{"formula": "C15H10Cl2O2", "sg": "P-1", "xc": "r²SCAN+rVV10", "formation energy per atom [eV/atom]": -0.14}
{"formula": "AgCu2F8", "sg": "P2_1/c", "xc": "r2SCAN", "formation energy per atom [eV/atom]": -1.47}
{"formula": "Cr3Si-type Ti3Hg", "xc": "r2SCAN", "formation energy per atom [eV/atom]": -0.14}
{"formula": "EuI3O9", "sg": "P2_1/c", "observed": "EuI3O9 (phase not stated): formation enthalpy = -308.4 kcal/mol (298 K)", "xc": "r2SCAN", "formation energy per atom [eV/atom]": -0.92}